Simulation summary

* clean (0001) surface of cobalt, surface Co atom (bonded to 9 Co, and to Cl of the adsorbate; 0.1 Å above the adsorbate-free surface's top heavy atom; one of 8 alike) beside the adsorbed product of the step TaCl5 → TaCl4* + Cl*, adsorbed at a surface density of 1.19 × 10¹⁴ per cm²: PBEsol ΔSCF on r²SCAN+rVV10 geometries (remark: its lab check passed, but had no case like this; the product may have lower forms; about the mean of a spin-split line) core-level Co 2p3/2 binding-energy shift (relative to the substrate's own line) -0.22 eV